{"formula": "CuAu-ordered InGaP2", "sg": "No. 115", "xc": "PBEsol", "length of lattice vector a [Å]": 3.988, "c-axis length [Å]": 5.690, "ρ [g/cm³]": 4.522, "mean nearest-neighbour distance [Å]": 2.417, "shortest bond length from In to its first coordination sphere [Å]": 2.522, "longest In bond length in the first coordination shell [Å]": 2.522}
{"formula": "Mo2Se3Te", "sg": "No. 156", "xc": "PBE+D3(BJ)", "length of lattice vector a [Å]": 3.331, "c-axis length [Å]": 25.92, "ρ [g/cm³]": 7.418, "mean nearest-neighbour distance [Å]": 2.562, "shortest bond length from Te to its first coordination sphere [Å]": 2.703, "longest Te bond length in the first coordination shell [Å]": 2.703}
{"formula": "Ga5Al3N8", "sg": "No. 8", "case": "+1% uniaxial strain along [001]", "xc": "PBEsol", "length of lattice vector a [Å]": 10.27, "lattice parameter b [Å]": 6.295, "c-axis length [Å]": 7.562, "ρ [g/cm³]": 5.075, "mean nearest-neighbour distance [Å]": 1.916, "shortest bond length from Ga to its first coordination sphere [Å]": 1.931}
{"formula": "SiGe5N8", "sg": "Pm", "case": "-0.75% uniaxial strain along [001]", "xc": "PBEsol", "length of lattice vector a [Å]": 7.979, "lattice parameter b [Å]": 3.057, "c-axis length [Å]": 7.928, "ρ [g/cm³]": 4.970, "mean nearest-neighbour distance [Å]": 1.805, "shortest bond length from Ge to its first coordination sphere [Å]": 1.821}
{"formula": "MnCoPtNi", "sg": "No. 47", "xc": "PBE", "length of lattice vector a [Å]": 3.681, "lattice parameter b [Å]": 3.694, "c-axis length [Å]": 3.729, "ρ [g/cm³]": 12.04, "mean nearest-neighbour distance [Å]": 2.608, "shortest bond length from Ni to its first coordination sphere [Å]": 2.608}
{"formula": "NaLiV4O8", "sg": "No. 2", "xc": "PBE+U", "length of lattice vector a [Å]": 6.083, "lattice parameter b [Å]": 6.089, "c-axis length [Å]": 10.48}
{"formula": "FeBi2S4", "sg": "No. 62", "case": "at 3 GPa", "xc": "r²SCAN", "remark": "doubtful", "length of lattice vector a [Å]": 11.17, "lattice parameter b [Å]": 3.701, "c-axis length [Å]": 13.55, "ρ [g/cm³]": 7.138, "mean nearest-neighbour distance [Å]": 2.383, "mean radius of the first coordination shell around the bismuth site [Å]": 2.865}
{"formula": "WO3", "sg": "P4/nmm", "xc": "PBE", "length of lattice vector a [Å]": 5.346, "c-axis length [Å]": 4.005, "ρ [g/cm³]": 6.728, "mean nearest-neighbour distance [Å]": 1.830, "experimental value": "a = 5.25, c = 3.915 Å (tetragonal, above 700 °C); WO3 (P21/c): density 7.16 g/cm³ (specific gravity)"}